r2SCAN gives LaCo2Ga (Pmma) a La 5d PDOS at EF (states/eV/La atom) of 0.61, a La 4f PDOS at EF (states/eV/La atom) of 0.12, a Co 3d PDOS at EF (states/eV/Co atom) of 0.84, a Ga 4s PDOS at EF (states/eV/Ga atom) of 0.052 and a Ga 4p PDOS at EF (states/eV/Ga atom) of 0.58.

r2SCAN with spin–orbit coupling gives YZn3As3 (P63/mmc) a SOC-induced valence-band spin splitting of 0.00 meV, a valence-band spin-splitting strength αv of 0.00 eV Å, a conduction-electron spin splitting of 0.00 meV and a CB spin-splitting coefficient α of 0.00 eV Å.

r2SCAN+rVV10 predicts that Au1 Sb2 Y6 (P6̄2m) has a site-resolved magnetic moment (Au) of 0.07 μ_B and a site-resolved magnetic moment (Sb) of -0.03 μ_B.

r2SCAN with spin–orbit coupling gives In6S7 (P21/m) a SOC-induced valence-band spin splitting of 0.00 meV, a valence-band spin-splitting strength αv of 0.00 eV Å, a conduction-electron spin splitting of 0.00 meV and a CB spin-splitting coefficient α of 0.00 eV Å.